When ScAgO2 (P6_3/mmc, #194) is calculated with HSE06, the B0 is 132 GPa.